Mo2TiZr2N5 in R3m
functional: MACE-MPA-0 (machine-learned potential)
volume per atom: 11 Å3/atom

ordered SnSe0.5Te0.5 in No. 31
functional: LDA
E_f: -0.4 eV atom⁻¹

MoPd4Ti in No. 12
functional: r2SCAN
bulk modulus B0: 211 GPa

C4Ge2Si3Sn3 in No. 156, at 1 GPa
functional: rVV10
volume per atom: 17 Å3/atom

Al2InN2Sb in No. 156
functional: rev-vdW-DF2
D(E) averaged from about 0.2 eV below to about 0.2 eV above EF: 0.251 states/eV per atom

GeSi5 in No. 21
functional: PBEsol0
calculated Eg (direct): 1.712 eV

Ga2TiO5 in Cmcm
functional: HSE06
calculated Eg (direct): 4.683 eV
median photon energy of the optical transitions: 9.073 eV

Co4NbTi5 in No. 123
functional: MS-PBEl
remark: doubtful: it includes the strain energy of another functional's geometry
E_f: -0.4 eV atom⁻¹